Calculated properties

Within r2SCAN, Ge substituting for Al in chalcopyrite AgAlSe2 (space group I-42d) (1 in 10) is found to have a unit-cell edge length a of 6.010 Å, a unit-cell parameter c of 11.01 Å, a ⟨dNN⟩ (dopant site, 4-fold coordination) of 2.541 Å and a ΔV/V (per-atom volumes) of 0.994 %.

Within r2SCAN, Ca1 Cd1 O1 S1 (space group Pmm2) is found to have an average volume per atom of 18 A^3/atom.

Within SevenNet-0 (machine-learned potential), a neutral O vacancy (site 3 of 8) in Mg3Zn5O8 (space group Pm) (32-atom cell, from the pure elements) is found to have an E_f of 6.0 eV.

Within r2SCAN, the As2 Mn3 O2 Sr2(100) surface (space group I4/mmm) (7.8 Å thin film) is found to have a N(E) within ~0.2 eV of EF of 0.298 states/eV per atom, a spin polarization near EF of 13.82 % and a largest atomic spin magnetic moment of 4.223 Bohr magnetons.